formula  system  functional  remark  result
TiN(111), with a full layer of O in the places of the next N, and H on one O in three  trimethoxy(propyl)silane adsorbed, 0.93 nm² cell, gas at 10 Pa  transition-state theory on optB88-vdW//r2SCAN+rVV10  not checked against measurements; includes a surface proton's move  log10 of the equilibrium site occupancy (fraction of sites) by the intact molecule at 250 °C, neglecting reactions -2.2
amorphous SiO2 surface with an OH density of 4.1 nm⁻²  bis(ethylcyclopentadienyl)ruthenium adsorbed on a full inhibitor layer of (dimethylamino)trimethylsilane (bound by SiMe3(NMe2) + H* → SiC3H9* + C2H7N; 2.8 per nm²), less one molecule per cell,, 1.45 nm² supercell, gas pressure 10 Pa  transition-state theory on optB88-vdW//r2SCAN+rVV10  not checked against measurements; one patch of a glass that a learned potential made; the slab has a lower form; with estimated vibrations  log10 of the equilibrium site occupancy (fraction of sites) by the intact molecule at 250 °C, neglecting reactions -5.2
amorphous HfO2 surface with an OH density of 6.7 nm⁻²  tricarbonyl(trimethylenemethane)ruthenium adsorbed on a full inhibitor layer of (dimethylamino)trimethylsilane (bound by SiMe3(NMe2) + H* → SiC3H9* + C2H7N; 2.5 per nm²), 1.19 nm² supercell, gas pressure 10 Pa  transition-state theory on HSE06-D3(BJ)//r2SCAN+rVV10  not checked against measurements; one patch of a glass that a learned potential made; with estimated vibrations  log10 of the equilibrium site occupancy (fraction of sites) by the intact molecule at 250 °C, neglecting reactions -7.0
clean W(110)  tricarbonyl(trimethylenemethane)ruthenium adsorbed on a full inhibitor layer of acetic acid (bound by AcOH → C2H3O2* + ½ H2; 7.4 per nm²), less one molecule per cell,, 1.48 nm² supercell, gas pressure 10 Pa  transition-state theory on r2SCAN+rVV10  not checked against measurements; with estimated vibrations  log10 of the equilibrium site occupancy (fraction of sites) by the intact molecule at 250 °C, neglecting reactions -11.2
amorphous Al2O3 surface with an OH density of 7.2 nm⁻²  trimethylgallium adsorbed on a full inhibitor layer of (dimethylamino)trimethylsilane (bound by SiMe3(NMe2) + H* → SiC3H9* + C2H7N; 2.7 per nm²), 1.11 nm² supercell, gas pressure 10 Pa  transition-state theory on optB88-vdW//r2SCAN+rVV10  not checked against measurements; one patch of a glass that a learned potential made; the slab has a lower form; with estimated vibrations  log10 of the equilibrium site occupancy (fraction of sites) by the intact molecule at 250 °C, neglecting reactions -5.5
Cu2O(100) with 5.6 bridging OH per nm² (a model of copper's native oxide)  MoCl5 adsorbed on a full inhibitor layer of aniline (bound by aniline + OH* → C6H6N* + H2O; 4.2 per nm²), less one molecule per cell,, 1.43 nm² cell, gas at 10 Pa  transition-state theory on rev-vdW-DF2//r2SCAN+rVV10  not checked against measurements; the adsorbed precursor is ionized, so this holds only at about one per cell; with estimated vibrations  log10 of the equilibrium site occupancy (fraction of sites) by the intact molecule at 400 °C, neglecting reactions -2.7
H-capped silicon (100)-(2×1) surface, one H on each atom of the dimers  Ge2H6 adsorbed, 1.18 nm² supercell, gas pressure 10 Pa  transition-state theory on r2SCAN+rVV10  not checked against measurements  log10 of the equilibrium site occupancy (fraction of sites) by the intact molecule at 250 °C, neglecting reactions -9.2
bare Mo(110)  bis(acetylacetonato)dioxomolybdenum adsorbed on a full inhibitor layer of bis(dimethylamino)dimethylsilane (bound by SiMe2(NMe2)2 → SiC6H17N2* + ½ H2; 2.0 per nm²), 1.54 nm² cell, gas at 10 Pa  transition-state theory on optB88-vdW//r2SCAN+rVV10  not checked against measurements; it binds more strongly between the inhibitors; the adsorbed precursor is ionized, so this holds only at about one per cell; with estimated vibrations  log10 of the equilibrium site occupancy (fraction of sites) by the intact molecule at 250 °C, neglecting reactions -2.3
clean Ru(0001)  tricarbonyl(2,3-dimethylbutadiene)ruthenium adsorbed on a full inhibitor layer of aniline (bound by aniline → C6H6N* + ½ H2; 1.9 per nm²), 1.57 nm² supercell, gas pressure 10 Pa  transition-state theory on optB88-vdW//r2SCAN+rVV10  not checked against measurements; it binds more strongly between the inhibitors; with estimated vibrations  log10 of the equilibrium site occupancy (fraction of sites) by the intact molecule at 250 °C, neglecting reactions -6.3
clean Cu(111)  TaCl5 adsorbed on a full inhibitor layer of aniline (bound by aniline → C6H6N* + ½ H2; 5.4 per nm²), less one molecule per cell,, 1.48 nm² supercell, gas pressure 10 Pa  transition-state theory on r2SCAN+rVV10  not checked against measurements; with estimated vibrations  log10 of the equilibrium site occupancy (fraction of sites) by the intact molecule at 400 °C, neglecting reactions -10.3
amorphous TiO2 surface with an OH density of 4.1 nm⁻²  MoCl5 adsorbed on a full inhibitor layer of butanethiol (bound by BuSH + OH* → C4H9S* + H2O; 2.7 per nm²), 1.46 nm² supercell, gas pressure 10 Pa  transition-state theory on r2SCAN+rVV10  not checked against measurements; one patch of a glass that a learned potential made; with estimated vibrations  log10 of the equilibrium site occupancy (fraction of sites) by the intact molecule at 400 °C, neglecting reactions -3.0
amorphous Si3N4 surface with 4.3 NH2 nm⁻² and 4.3 NH nm⁻²  bis(ethylcyclopentadienyl)ruthenium adsorbed on a full inhibitor layer of hexafluoroacetylacetone (enol) (bound by Hhfac + NH2* → C5HO2F6* + NH3; 1.7 per nm²), 1.16 nm² supercell, gas pressure 10 Pa  transition-state theory on rev-vdW-DF2//r2SCAN+rVV10  not checked against measurements; one patch of a glass that a learned potential made; the slab has a lower form; with estimated vibrations  log10 of the equilibrium site occupancy (fraction of sites) by the intact molecule at 250 °C, neglecting reactions -9.7
H-terminated 4H-SiC(0001) (one H per surface Si atom)  tetrakis(dimethylamido)hafnium adsorbed, 0.98 nm² supercell, gas pressure 10 Pa  transition-state theory on HSE06-D3(BJ)//r2SCAN+rVV10  not checked against measurements; on the hexagonally stacked one of this polytype's two terraces  log10 of the equilibrium site occupancy (fraction of sites) by the intact molecule at 250 °C, neglecting reactions -8.3
bare C54 TiSi2(001) surface  tricarbonyl(2,3-dimethylbutadiene)ruthenium adsorbed, 1.57 nm² supercell, gas pressure 10 Pa  transition-state theory on rev-vdW-DF2//r2SCAN+rVV10  not checked against measurements; the slab has a lower form  log10 of the equilibrium site occupancy (fraction of sites) by the intact molecule at 250 °C, neglecting reactions 0.0
hydroxylated m-ZrO2(-111) with 4.5 × 10¹⁴ bridging OH/cm²  (1-ethyl-1,4-cyclohexadiene)(ethylbenzene)ruthenium adsorbed, 1.33 nm² supercell, gas pressure 10 Pa  transition-state theory on HSE06-D3(BJ)//r2SCAN+rVV10  not checked against measurements  log10 of the equilibrium site occupancy (fraction of sites) by the intact molecule at 250 °C, neglecting reactions -2.2
amorphous Ta2O5 surface with an OH density of 4.7 nm⁻²  tricarbonyl(trimethylenemethane)ruthenium adsorbed on a full inhibitor layer of aniline (bound by aniline + OH* → C6H6N* + H2O; 3.9 per nm²), 1.27 nm² supercell, gas pressure 10 Pa  transition-state theory on HSE06-D3(BJ)//r2SCAN+rVV10  not checked against measurements; one patch of a glass that a learned potential made; the slab has a lower form; with estimated vibrations  log10 of the equilibrium site occupancy (fraction of sites) by the intact molecule at 250 °C, neglecting reactions -9.1